DFT results

At the r2SCAN level, TiRhPtAu (I-4m2) shows a states at the Fermi level per eV per atom of its element (Ti 3d) of 0.66, a states at the Fermi level per eV per atom of its element (Rh 4d) of 0.51, a states at the Fermi level per eV per atom of its element (Pt 5d) of 0.25 and a states at the Fermi level per eV per atom of its element (Au 5d) of 0.13.

According to r2SCAN, La2Ag4InSn3 (P-4m2) has a width of hyperbolic range of 0.00 eV and a mean interband ε2 from 800 to 2500 nm of 29.